DFT results

| Crystal | Symmetry | System | Theory | Result |
|---|---|---|---|---|
| CsTlMg2Cl6 | P-6m2 | - | PET-OMAD-S (machine-learned potential) | formation energy per atom -1.77 eV/atom |
| Nb₂TaHfN₄ | Pmm2 | neutral V_Hf, 32-atom cell, chemical potentials of the pure elements | PET-OMat-S (machine-learned potential) | energy of formation 2.51 eV |
| W₃S₄Se₂ | Cm | 2D form, 2L | PBE+D3(BJ) | cleavage energy 0.60 J m⁻² |
| HgCd₂Mg₂Se₅ | C2 | - | PET-OMat-S+D3(BJ) (machine-learned potential) | formation energy per atom -0.73 eV/atom |